CuAl2 (copper dialuminide) [No. 140], aluminum-site vanadium by optB86b-vdW on r2SCAN geometries => magnetic moment on the V atom 1.76 Bohr magnetons